First-principles data

DFT (PBEsol) gives orthorhombic TaPd$_{5}$ (Cmmm, no. 65) ((010) in-plane biaxial strain of +2.4%) (remark: without LO-TO splitting) a highest Γ-point phonon frequency of 211 1/cm.

MS0 predicts that Ru2PdPtO8 (Immm) has a theoretical VBM–CBM gap of 0.00 eV.

HLE16 predicts that orthorhombic Y$_{2}$Sc$_{2}$InN$_{5}$ (Immm, no. 71) has a theoretical E$_{g}$ (direct) of 1.183 eV.

DFT (PBEsol) predicts that L12 Ni$_{3}$In (under uniaxial strain of -1.2% in the [001] direction) has a V/N of 12.5 Å3/atom.

DFT (PBEsol) gives hexagonal InGaAlP$_{3}$ (P6$_{3}$mc, no. 186) (remark: without LO-TO splitting) a highest Γ-point phonon frequency of 445 1/cm.

r2SCAN+D3(BJ) predicts that monoclinic VTeCl (C2/m, no. 12) has a V/N of 21.9 Å3/atom.

DFT (PBEsol) predicts that MoPd5 (Cmmm) has a V/N of 14.6 Å3/atom.

r2SCAN meta-GGA predicts that monoclinic ordered AlP$_{0.25}$As$_{0.75}$ (Pm, no. 6) has a lattice parameter a of 6.524 Å, a unit-cell parameter b of 3.970 Å, a unit-cell edge length c of 6.871 Å, a crystal density of 3.393 g cm⁻³, a mean nearest-neighbour (NN) spacing of 2.415 Å and a cell angle beta (conventional cell) of 90.00 °.